According to DFT (PBEsol), CsBiS2 (space group R3m) (on the lattice of RbBiS2) has an average nearest-neighbor distance of 2.936 angstrom and a ⟨d_NN⟩ (Cs site, 6-fold coordination) of 3.329 angstrom. According to r2SCAN meta-GGA, monoclinic Ga2SeSTe (space group Cc, monoclinic) ([010]–[001] shear strain: +3%) has an average nearest-neighbor distance of 2.388 angstrom, a shortest Ga–neighbor distance in the first coordination shell of 2.295 angstrom and a maximum first-shell Ga–neighbour separation r_max of 2.575 angstrom. At the r2SCAN meta-GGA level, LuAu2 (space group P6/mmm) (+3.6% uniaxial strain along [0001], other dimensions held) shows an average nearest-neighbor distance of 2.853 angstrom, a shortest Au–neighbor distance in the first coordination shell of 2.689 angstrom and a maximum first-shell Au–neighbour separation r_max of 2.689 angstrom. At the HSE06 hybrid DFT level, trigonal AgAlS2 (space group P3m1, trigonal) ([1-100]–[0001] shear strain: +4.5%) shows an average nearest-neighbor distance of 2.404 angstrom, a shortest S–neighbor distance in the first coordination shell of 2.366 angstrom and a maximum first-shell S–neighbour separation r_max of 2.722 angstrom. According to HSE06 hybrid DFT, orthorhombic Ta2O5 (space group Cmmm, orthorhombic) ([001]–[100] shear strain: +5.4%) has an average nearest-neighbor distance of 1.931 angstrom, a shortest Ta–neighbor distance in the first coordination shell of 1.897 angstrom and a maximum first-shell Ta–neighbour separation r_max of 2.195 angstrom. At the r2SCAN meta-GGA level, tetragonal Ta6ZrRu (space group I4/mmm, tetragonal) (fixed Ta6VRu cell) shows an average nearest-neighbor distance of 2.787 angstrom and a ⟨d_NN⟩ (Zr site, 8-fold coordination) of 2.785 angstrom. According to DFT (PBEsol), monoclinic Ce3Co2Zn2 (space group C2/m, monoclinic) (fixed La3Co2Zn2 cell) has an average nearest-neighbor distance of 2.578 angstrom and a d_avg (Ce site to first-shell neighbours) of 3.058 angstrom. At the r2SCAN meta-GGA level, hexagonal InSb (space group P63/mmc, hexagonal) (fixed InAs cell) shows an average nearest-neighbor distance of 2.858 angstrom and a ⟨d_NN⟩ (Sb site, 6-fold coordination) of 2.858 angstrom. According to HSE06 hybrid DFT, Cu6TaVTe8 (space group P-4m2) (+3% biaxial strain in the (110) plane, other dimensions held) has an average nearest-neighbor distance of 2.595 angstrom, a shortest Ta–neighbor distance in the first coordination shell of 2.636 angstrom and a maximum first-shell Ta–neighbour separation r_max of 3.084 angstrom. According to r2SCAN meta-GGA, Ir4HgGa3 (space group P4/mmm) (on the lattice of Ir4ZnGa3) has an average nearest-neighbor distance of 2.588 angstrom and a ⟨d_NN⟩ (Hg site, 8-fold coordination) of 2.669 angstrom. At the r2SCAN meta-GGA level, a two-dimensional structure of PbI2 (+0.5% in-plane biaxial strain) shows an average nearest-neighbor distance of 3.260 angstrom, an out-of-plane distance between the outermost atoms of 3.701 angstrom, a shortest Pb–neighbor distance in the first coordination shell of 3.260 angstrom and a maximum first-shell Pb–neighbour separation r_max of 3.260 angstrom. According to r2SCAN meta-GGA, hexagonal Mo2Cu3Ni3 (space group P-6m2, hexagonal) ([0001]–[11-20] shear strain: +1.2%) has an average nearest-neighbor distance of 2.540 angstrom, a shortest Cu–neighbor distance in the first coordination shell of 2.514 angstrom and a maximum first-shell Cu–neighbour separation r_max of 2.663 angstrom.